First-principles data

According to transition-state theory on optB88-vdW//r²SCAN+rVV10, the reaction Hf(NMe2)4 → C8H23HfN4* + H* (by C-H scission; Hf(NMe2)4 = tetrakis(dimethylamido)hafnium) at a full inhibitor layer of butanethiol (bound by BuSH → C4H9S* + ½ H2; 5.7 per nm²), less one molecule per cell, on bare Ru(0001) slab (lateral cell area 1.57 nm², under 10 Pa of gas) (remark: not checked against measurements; an unconfirmed saddle; with estimated vibrations) has an Arrhenius activation energy of the reaction from the adsorbed state at 250 °C of 2.13 eV, a log10 of the first-order rate constant for reaction of the adsorbed species, in s⁻¹, at 250 °C of -11.9 and a log10 of the reactive sticking probability at 250 °C of -23.1.

At the transition-state theory on rev-vdW-DF2//r²SCAN+rVV10 level, the reaction O-H* + MoCl5 → O-MoCl4* + HCl at a full inhibitor layer of butylsilane (bound by SiH3(nBu) + H* → SiC4H11* + H2; 2.7 per nm²), less one molecule per cell, on amorphous Al<sub>2</sub>O<sub>3</sub> surface with an OH density of 7.2 nm⁻² (lateral cell area 1.11 nm², under 10 Pa of gas) (remark: not checked against measurements; one patch of a glass that a learned potential made; the slab has a lower form; with estimated vibrations) shows an Arrhenius activation energy of the reaction from the adsorbed state at 400 °C of 0.98 eV, a log10 of the first-order rate constant for reaction of the adsorbed species, in s⁻¹, at 400 °C of 5.9, a log10 of the reverse rate constant in s⁻¹ at 400 °C of 11.6 and a log10 of the reactive sticking probability at 400 °C of -4.2.

At the transition-state theory on optB88-vdW//r²SCAN+rVV10 level, the reaction Ru(dmbd)(CO)3 → Ru(dmbd)(CO)2* + CO (Ru(dmbd)(CO)3 = tricarbonyl(2,3-dimethylbutadiene)ruthenium) on amorphous Si3N4 with 4.3 NH2 and 4.3 NH per nm² (1.16 nm² cell, gas at 10 Pa) (remark: r2SCAN+rVV10 missed its lab check on sticking probabilities; its edge-sharing tetrahedra may be unusually reactive; one patch of a glass that a learned potential made; the slab has a lower form) shows an Arrhenius activation energy of the reaction from the adsorbed state at 250 °C of 1.65 eV, a log10 of the first-order rate constant for reaction of the adsorbed species, in s⁻¹, at 250 °C of -2.2, a log10 of the reverse rate constant in s⁻¹ at 250 °C of 4.2 and a log10 of the reactive sticking probability at 250 °C of -12.3.

According to transition-state theory on r²SCAN+rVV10, the reaction Hf(NEtMe)4 → C12H31HfN4* + H* (by C-H scission; Hf(NEtMe)4 = tetrakis(ethylmethylamido)hafnium) at a full inhibitor layer of (dimethylamino)trimethylsilane (bound by SiMe3(NMe2) → SiC5H14N* + ½ H2; 2.0 per nm²) on bare W(110) slab (lateral cell area 1.48 nm², under 10 Pa of gas) (remark: not checked against measurements; the inhibitors move aside, over an unknown barrier; with estimated vibrations) has an Arrhenius activation energy of the reaction from the adsorbed state at 250 °C of 1.15 eV, a log10 of the prefactor of the reaction from the adsorbed state in s⁻¹ at 250 °C of 9.4, a log10 of the first-order rate constant for reaction of the adsorbed species, in s⁻¹, at 250 °C of -1.7, a log10 of the reverse rate constant in s⁻¹ at 250 °C of 1.1 and a log10 of the reactive sticking probability at 250 °C of -15.7.